At the r2SCAN+rVV10 level, La<sub>4</sub>Bi<sub>2</sub>PN<sub>2</sub> (C2/m) shows a reflectance at a wavelength of 450 nm of 33 %, a reflectance at a wavelength of 550 nm of 31 %, a reflectance at a wavelength of 633 nm of 28 % and a reflectance at a wavelength of 650 nm of 27 %. According to r2SCAN, Y4GaAsS2 (P2/m) has a reflectance at a wavelength of 450 nm of 31 %, a reflectance at a wavelength of 550 nm of 34 %, a reflectance at a wavelength of 633 nm of 36 % and a reflectance at a wavelength of 650 nm of 36 %. At the r2SCAN level, Ca2PtGaO6 (P21/c) shows a reflectance at a wavelength of 450 nm of 20 %, a reflectance at a wavelength of 550 nm of 15 %, a reflectance at a wavelength of 633 nm of 13 % and a reflectance at a wavelength of 650 nm of 12 %. At the r2SCAN level, CaRh<sub>5</sub>As<sub>2</sub> (Immm) shows a reflectance at a wavelength of 450 nm of 53 %, a reflectance at a wavelength of 550 nm of 57 %, a reflectance at a wavelength of 633 nm of 59 % and a reflectance at a wavelength of 650 nm of 60 %. According to r2SCAN, Cu2Au4Zn5 (P2/m) has a reflectance at a wavelength of 450 nm of 64 %, a reflectance at a wavelength of 550 nm of 68 %, a reflectance at a wavelength of 633 nm of 66 % and a reflectance at a wavelength of 650 nm of 66 %. At the r2SCAN level, HfRhSn (P-62m) shows a reflectance at a wavelength of 450 nm of 51 %, a reflectance at a wavelength of 550 nm of 52 %, a reflectance at a wavelength of 633 nm of 49 % and a reflectance at a wavelength of 650 nm of 48 %. According to r2SCAN, LaScIr<sub>4</sub> (F-43m) has a reflectance at a wavelength of 450 nm of 71 %, a reflectance at a wavelength of 550 nm of 65 %, a reflectance at a wavelength of 633 nm of 72 % and a reflectance at a wavelength of 650 nm of 72 %. At the r2SCAN level, NbPd<sub>2</sub>Al<sub>3</sub> (P4/mmm) shows a reflectance at a wavelength of 450 nm of 44 %, a reflectance at a wavelength of 550 nm of 56 %, a reflectance at a wavelength of 633 nm of 59 % and a reflectance at a wavelength of 650 nm of 59 %. According to r2SCAN+rVV10, Ni<sub>5</sub>SiTe<sub>2</sub> (I4/mmm) has a reflectance at a wavelength of 450 nm of 53 %, a reflectance at a wavelength of 550 nm of 61 %, a reflectance at a wavelength of 633 nm of 63 % and a reflectance at a wavelength of 650 nm of 63 %. At the r2SCAN level, tantalum(IV) oxide (TaO<sub>2</sub>) (I4<sub>1</sub>/amd) shows a reflectance at a wavelength of 450 nm of 39 %, a reflectance at a wavelength of 550 nm of 71 %, a reflectance at a wavelength of 633 nm of 69 % and a reflectance at a wavelength of 650 nm of 69 %. At the r2SCAN+U level, UNb2O7 (Cmcm) shows a reflectance at a wavelength of 450 nm of 18 %, a reflectance at a wavelength of 550 nm of 17 %, a reflectance at a wavelength of 633 nm of 18 % and a reflectance at a wavelength of 650 nm of 18 %. At the r2SCAN+U level, quadruple perovskite CaCu3Fe4O12 (Im-3) shows a reflectance at a wavelength of 450 nm of 28 %, a reflectance at a wavelength of 550 nm of 25 %, a reflectance at a wavelength of 633 nm of 29 % and a reflectance at a wavelength of 650 nm of 29 %. At the r2SCAN level, Mo<sub>2</sub>CrB<sub>2</sub> (Immm) shows a reflectance at a wavelength of 450 nm of 53 %, a reflectance at a wavelength of 550 nm of 54 %, a reflectance at a wavelength of 633 nm of 55 % and a reflectance at a wavelength of 650 nm of 55 %. At the r2SCAN level, La<sub>2</sub>PtAuGe<sub>4</sub> (Amm2) shows a reflectance at a wavelength of 450 nm of 48 %, a reflectance at a wavelength of 550 nm of 51 %, a reflectance at a wavelength of 633 nm of 52 % and a reflectance at a wavelength of 650 nm of 52 %. According to r2SCAN, BaAg<sub>3</sub>In<sub>3</sub> (Pmmn) has a reflectance at a wavelength of 450 nm of 61 %, a reflectance at a wavelength of 550 nm of 60 %, a reflectance at a wavelength of 633 nm of 63 % and a reflectance at a wavelength of 650 nm of 65 %. At the r2SCAN level, ScAu (Pm-3m) shows a reflectance at a wavelength of 450 nm of 28 %, a reflectance at a wavelength of 550 nm of 28 %, a reflectance at a wavelength of 633 nm of 48 % and a reflectance at a wavelength of 650 nm of 50 %. According to r2SCAN, SrPd3Zn2 (P6/mmm) has a reflectance at a wavelength of 450 nm of 60 %, a reflectance at a wavelength of 550 nm of 59 %, a reflectance at a wavelength of 633 nm of 56 % and a reflectance at a wavelength of 650 nm of 57 %. At the r2SCAN level, Ir<sub>2</sub>Zn<sub>3</sub>Al<sub>8</sub> (Cmmm) shows a reflectance at a wavelength of 450 nm of 55 %, a reflectance at a wavelength of 550 nm of 49 %, a reflectance at a wavelength of 633 nm of 48 % and a reflectance at a wavelength of 650 nm of 50 %. According to r2SCAN, Pt<sub>4</sub>B<sub>3</sub> (C2/c) has a reflectance at a wavelength of 450 nm of 51 %, a reflectance at a wavelength of 550 nm of 54 %, a reflectance at a wavelength of 633 nm of 58 % and a reflectance at a wavelength of 650 nm of 58 %. At the r2SCAN level, La<sub>2</sub>Ni<sub>3</sub>AgSi<sub>4</sub> (P-4m2) shows a reflectance at a wavelength of 450 nm of 45 %, a reflectance at a wavelength of 550 nm of 44 %, a reflectance at a wavelength of 633 nm of 47 % and a reflectance at a wavelength of 650 nm of 48 %. At the r2SCAN level, NbCuSi<sub>2</sub> (P4/nmm) shows a reflectance at a wavelength of 450 nm of 51 %, a reflectance at a wavelength of 550 nm of 54 %, a reflectance at a wavelength of 633 nm of 54 % and a reflectance at a wavelength of 650 nm of 53 %. At the r2SCAN level, YPd6Ge4 (P-6m2) shows a reflectance at a wavelength of 450 nm of 49 %, a reflectance at a wavelength of 550 nm of 53 %, a reflectance at a wavelength of 633 nm of 49 % and a reflectance at a wavelength of 650 nm of 49 %. At the r2SCAN level, ScMg<sub>2</sub>ZrCu<sub>2</sub>Au<sub>2</sub> (P-4m2) shows a reflectance at a wavelength of 450 nm of 39 %, a reflectance at a wavelength of 550 nm of 48 %, a reflectance at a wavelength of 633 nm of 48 % and a reflectance at a wavelength of 650 nm of 49 %. At the r2SCAN level, Ag<sub>2</sub>Ga<sub>3</sub> (P-3m1) shows a reflectance at a wavelength of 450 nm of 76 %, a reflectance at a wavelength of 550 nm of 78 %, a reflectance at a wavelength of 633 nm of 76 % and a reflectance at a wavelength of 650 nm of 76 %.